| Crystal | Case | Theory | Remark | Core-level Si 2p binding-energy shift (relative to the same atom without the defect) [eV] |
|---|---|---|---|---|
| SiO2 on Si(001) (model 3) | Si atom (bonded to 4 Si at 2.34 to 2.35 Å; 2.6 Å from the defect's centre; 8.8 Å into the Si from the interface) at interstitial H (charge -1; 8.9 Å into the Si from the interface) in a stack | HSE06 ΔSCF | atoms' shifts narrowly missed their lab check; one small model of the interface; the frozen core made Si's shifts 12% too large in test molecules | -0.62 |